First-principles data

We ran PET-OMat-S (machine-learned potential) on Ti4WIr3 (I4/mmm) and found that its lowest optical phonon at the zone centre (negative if imaginary) is 107.3 cm⁻¹.
When PbCO2Cl (C2/m) (+2% biaxial strain in the (010) plane, other dimensions held) is calculated with vdW-DF-C09, the calculated band gap is 2.67 eV.
When YAu5 (P4/mmm) is calculated with MS2, the density of states within about 0.2 eV of the Fermi level is 0.315 states/eV per atom.
We ran hybrid DFT (HSE06) on LiBr2 (P-1) and found that its calculated smallest direct gap is 3.119 eV.
We ran DFT (r2SCAN) on CaPbTeBr2 (P2/m) and found that its hole mass (harmonic mean over directions) is 1.132 m_e.
We ran SG4 on BeZnCd4S6 (Cm) (remark: doubtful: it includes the strain energy of another functional's geometry) and found that its formation energy is -0.65 eV/atom.
When KF (Fm-3m) (+1.6% biaxial strain parallel to (111), zero out-of-plane strain) is calculated with DFT (r2SCAN), the energy relative to the unstrained cell is 1.470 meV/atom and the mean in-plane stress, positive in tension is 1.192 GPa.
When SrCaS2 (R-3m) (+3% isotropic strain within the (10-10) plane) is calculated with SCAN+rVV10, the volume is 26.1 Å³/atom.
We ran DFT (LDA) on Cd2Zn3S2Te3 (R3m) (pressure: 0.5 GPa) and found that its volume is 25.3 Å³/atom.
We ran hybrid DFT (HSE06) on β-MoB (Cmcm) (+1% biaxial strain in the (010) plane) (remark: without LO-TO splitting) and found that its highest zone-center phonon frequency is 661 cm-1.
When InGa2AlSb4 (P-42m) (+2% biaxial strain parallel to (001), zero out-of-plane strain) is calculated with SevenNet-l3i5 (machine-learned potential) (remark: without LO-TO splitting), the highest zone-center phonon frequency is 242 cm-1.
When Rb2Cs2HgP2 (R-3m) is calculated with BLYP, the hole mass (harmonic mean over directions) is 2.220 m_e.
We ran hybrid DFT (HSE06) on MgCdSTe (P3m1) (uniaxial [0001] strain of +1%, laterally clamped) and found that its lowest optical phonon at the zone centre (negative if imaginary) is 43.89 cm⁻¹.
When Pb4SiGe3 (R3m) is calculated with HSEsol, the volume is 29.1 Å³/atom.
We ran r²SCAN+SOC on Ge3Pb3C2 (R3m) and found that its volume is 21.6 Å³/atom.
When SrRu2S4O2 (C2) (+2% biaxial strain parallel to (001), zero out-of-plane strain) is calculated with DFT (r2SCAN), the density of states within about 0.2 eV of the Fermi level is 0.465 states/eV per atom, the energy relative to the unstrained cell is 9.568 meV/atom and the mean in-plane stress, positive in tension is 3.912 GPa.